Calculated properties

Q: What does r2SCAN + a wind-force scattering model give for the jump of one solute Mg atom into a neighboring Ru vacancy in Ru [P63/mmc] (2.64 Å jump with fractional vector 0.33, 0.67, 0.5) (remark: this method missed its lab check; its sign is often wrong in transition metals)?
A: The electron-wind coefficient K = Z*_wind ρ for current along the jump (negative for a push along the electron flow) is 42 μΩ cm, the electromigration wind coefficient K, ρ × Z*_wind, with j ∥ c (negative = force in the direction of electron flow) is 48 μΩ cm and the electron wind force coefficient K, ρZ*_wind, for I ⊥ c axis (negative if the atom is driven along the electron flow) is 31 μΩ cm.